{"compound": "orthorhombic BaTiO3", "system": "-1% (001) biaxial strain", "method": "optB88-vdW", "strain energy [meV/atom]": 3.097, "avg. in-plane stress (+ = tension) [GPa]": -3.516}
{"compound": "lithium niobate-type ZnGeO3", "system": "+2% (0001) biaxial strain", "method": "GW (G0W0 from PBE)", "theoretical Eg [eV]": 3.1}
{"compound": "trigonal Al5 As8 Ga3", "space_group": "P3m1, No. 156", "system": "P3m1-type order, 12% pairs of dissimilar atoms", "method": "DFT-PBE", "formation energy per atom [eV atom⁻¹]": -0.4}
{"compound": "monoclinic C1 K1 O2", "space_group": "C2/m, No. 12", "method": "DFT-PBEsol", "remark": "doubtful", "hole effective mass mh* harmonically averaged over directions [mₑ]": 4.085}